crystal & space group & system & functional & remark & result & experiment \\
\hline
tetragonal CrN & I4/mmm & -3% uniaxial strain along [100] & DFT-PBEsol & - & net spin moment 0.00 μ_B/atom & - \\
cubic Ba₄AsS₃ & Pm-3m & +1.2% biaxial strain in the (111) plane & DFT-r2SCAN & - & electronic density of states near the Fermi level (within about 0.2 eV) 0.556 states/eV per atom; E_strain 1.767 meV per atom; mean in-plane stress σ∥ (positive = tensile) 0.746 GPa & - \\
tetragonal Ni₂SrSi₂ & I4/mmm & - & DFT (LDA) & doubtful: it includes the strain energy of another functional's geometry & E_f -0.62 eV per atom & - \\
hexagonal MgTa₄C₂As & P-6m2 & - & DFT-r2SCAN & - & second-order elastic constant C33 262.8 GPa; second-order elastic constant C44 120.7 GPa; isotropic Poisson ratio (VRH) 0.216; polycrystalline longitudinal sound velocity 5.079 km/s; isotropic aggregate VS 3.055 km/s; elastic-constant Debye temperature TD 407.8 K & - \\
monoclinic MnCu₄Si₂S₇ & C2 & - & DFT-PBEsol & - & E_f -0.52 eV per atom & - \\
orthorhombic Pd₃Sr₂O₅ & Cmmm & at 15 GPa & DFT-PBEsol & - & atomic volume 12.3 Å^3/atom & - \\
tetragonal H₄Pb₂CuO₄Br₂ & P4mm & on the lattice of H4Pb2CuO4Cl2 & DFT-HSE06 & - & net spin moment 0.08 μ_B/atom & - \\
rhombohedral CuPtBa₂ & R3m & -2.25% biaxial strain in the (0001) plane & DFT-r2SCAN & - & atomic volume 35.7 Å^3/atom & - \\
tetragonal IrMo₄Ti₅ & P4/mmm & - & MACE-MPA-0 (machine-learned potential) & - & atomic volume 15.7 Å^3/atom & - \\
monoclinic ordered Ga₀.₂₅Al₀.₇₅P₀.₇₅As₀.₂₅ & Pm & - & DFT-PBEsol & - & hole effective mass mh* harmonically averaged over directions 0.280 m_0 & - \\
TiMn2Ga & Fm-3m & on the lattice of TiRu2Ga & DFT-PBEsol & doubtful & net spin moment 0.75 μ_B/atom & - \\
trigonal ordered Sn₀.₃₇₅Ge₀.₂₅Si₀.₃₇₅ & P3m1 & at 3 GPa & MGGAC & - & calculated bandgap energy 0.00 eV & - \\
rhombohedral AlB₄P₅ & R3m & - & PET-MAD-S 1.6 (machine-learned potential) & - & lowest zone-centre optic mode frequency (negative when imaginary) 99.51 cm-1 & - \\
BaZr4O9 & Pmmn & on the lattice of BaTi4O9 & DFT-HSE06 & - & calculated Eg (direct) 4.893 eV & - \\
trigonal Lu₃PBi₂ & P-3m1 & -0.75% biaxial strain in the (0001) plane & DFT-HSE06 & - & calculated bandgap energy 0.00 eV & - \\
orthorhombic ordered MgS₀.₂₅Se₀.₅Te₀.₂₅ & C222 & +1.6% uniaxial strain along [001] & HSE12s & - & calculated Eg (direct) 3.305 eV & - \\
rhombohedral BiSrSeS & R3m & - & DFT-r2SCAN & - & electronic density of states near the Fermi level (within about 0.2 eV) 0.513 states/eV per atom; average vF 4.048 10⁵ m/s & - \\
Co5GaC2 & Immm & +1% biaxial strain in the (001) plane & DFT-r2SCAN & doubtful: it relaxed to a cell whose proportions differ from the given one's by over 8% & calculated bandgap energy 0.00 eV & - \\
hexagonal AlCaGe & P-6m2 & - & DFT-r2SCAN & - & electronic density of states near the Fermi level (within about 0.2 eV) 0.331 states/eV per atom; average vF 6.941 10⁵ m/s & - \\
tetragonal Fe₂CaB₂ & I4/mmm & - & DFT-HSE06 & - & electronic density of states near the Fermi level (within about 0.4 eV) 0.329 states/eV per atom; largest on-site spin moment 1.675 μB & - \\
orthorhombic SnCdAs₂ & Pmn2₁ & - & DFT-r2SCAN & - & electronic density of states near the Fermi level (within about 0.4 eV) 0.071 states/eV per atom; E − E(I-42d ordering) 49.76 meV per atom & - \\
trigonal BAl₂P₂As & P3m1 & - & PET-MAD-S 1.6 (machine-learned potential) & - & bulk modulus B0 92 GPa & - \\
Pb2FeTaO6 & P4/mmm & - & mBEEF & not the ground state & E_f -1.92 eV per atom & - \\
orthorhombic BiCu₂BaSb & Pmmn & - & N12 & doubtful: it includes the strain energy of another functional's geometry & E_f -0.42 eV per atom & - \\
tetragonal SnGa₃Cu₂Sc₆ & I4mm & - & MACE-MPA-0 (machine-learned potential) & - & G_Hill 29.83 GPa; Young's modulus (Voigt–Reuss–Hill average) 79.00 GPa; second-order elastic constant C11 124.9 GPa; second-order elastic constant C12 33.93 GPa; second-order elastic constant C13 68.25 GPa; second-order elastic constant C33 84.61 GPa & - \\
Al2Si2O7 & Fd-3m & on the lattice of Sc2Si2O7 & DFT-PBEsol & - & lowest zone-centre optic mode frequency (negative when imaginary) -230.5 cm-1 & - \\
rhombohedral ZrSrO₃ & R3c & on the lattice of SrTiO3 & HSE06+BSE & - & n at 589 nm including e–h interaction 2.109 & - \\
orthorhombic Al₃NiPt₂Zr₂Hf & Ima2 & - & DFT-HSE06 & doubtful: it includes the strain energy of another functional's geometry & E − E(Amm2 ordering) -6.223 meV per atom & - \\
monoclinic WO₂ & C2/c & - & r2SCAN+D3(BJ) & - & crystal density 10.75 g/cm³; average nearest-neighbor distance 1.992 angstrom; lattice parameter along the a axis 5.622 angstrom; cell parameter along the b axis 5.685 angstrom; c 4.712 angstrom; interaxial angle β in the conventional cell 117.7 degrees & WO2 (monoclinic, P21/c): density = 10.8 g/cm³ (298 K) \\
tetragonal BaLi₂SiO₄ & I-42m & - & DFT-r2SCAN & - & conduction-band effective mass 0.52 m_0 & - \\
AgFeI4 & C2 & - & DFT-r2SCAN & - & net spin moment 0.00 μ_B/atom & - \\
Zr2Co2Cu & C2/c & - & PET-OMat-S (machine-learned potential) & - & lowest zone-centre optic mode frequency (negative when imaginary) 86.23 cm-1 & - \\